Formula	Symmetry	Theory	Remark	Formation energy from the elements [eV/atom]	experiment
ordered AlTe0.5Se0.5	P3m1, trigonal	rev-vdW-DF2	-	-0.5	-
NaNbO3	R3m, rhombohedral	DFT (PBE)	-	-2.5	NaNbO3 (Pbcm): formation enthalpy -1315.9 kJ/mol (298 K)
Cs2N2SeZn3	P6/mmm, hexagonal	MACE-MPA-0+D3(BJ) (machine-learned potential)	-	-0.1	-
Co2O5V	Cmc21, orthorhombic	PBE+U	-	-1.7	-
Al3O6Sc	R3, rhombohedral	DFT (PBE)	doubtful: it includes the strain energy of another functional's geometry	-3.0	-
Sn4C3Ge	P3m1	LAK	doubtful: it includes the strain energy of another functional's geometry	0.8	-
S2Zr	P42/nmc, tetragonal	DFT-LDA	doubtful: it includes the strain energy of another functional's geometry	-1.5	S2Zr (P-3m1): formation enthalpy -135.3 kcal/mol (298 K)
ordered Ga0.8Al0.2N	I-4, tetragonal	DFT (PBE)	doubtful: it includes the strain energy of another functional's geometry	-0.6	-
Ru3Pd2Ge2Si3	Cmmm	TPSS	doubtful: it includes the strain energy of another functional's geometry	-0.4	-
MgSb2O5	Cmcm	PW91	-	-1.5	-
Pt2In3	P-3m1	PET-OMat-S (machine-learned potential)	-	-0.5	-
ordered Ba0.5Ca0.5TiO3	P4mm, tetragonal	DFT (PBE)	-	-3.1	-
GaAl5N6	R3	DFT (PBEsol)	-	-1.3	-
HgSe2Sn	P-4m2, tetragonal	DFT (PBEsol)	-	-0.1	-
CrNi3O8Zn2	R-3m, rhombohedral	PBE+U	-	-1.5	-
CSi	P-6m2, hexagonal	DFT (PBE)	-	1.0	CSi (phase not stated): formation enthalpy -65.3 kJ/mol (298 K)
Br2Cl2GaK	C2/m, monoclinic	rev-vdW-DF2	-	-1.4	-
LiGaGe-type LiSbZn	-	PET-OMAD-S (machine-learned potential)	-	-0.4	-
Ge2SbAuO5	P3m1	rev-vdW-DF2	-	-0.8	-
AlAu2Li4Pb	R3m, rhombohedral	r2SCAN meta-GGA	doubtful: it includes the strain energy of another functional's geometry	-0.5	-
Bi2P2Zn4Zr	P4/mmm, tetragonal	MACE-MPA-0 (machine-learned potential)	-	-0.1	-
Ga3Zn5	R-3m, rhombohedral	PET-OMAD-S (machine-learned potential)	-	0.0	-
ordered WS0.5Se0.75Te0.75	P3m1, trigonal	DFT-LDA	doubtful: it includes the strain energy of another functional's geometry	-0.5	-
ordered MgIn0.5Al1.5O4	Cm, monoclinic	PBEsol+D3	doubtful: it includes the strain energy of another functional's geometry	-2.7	-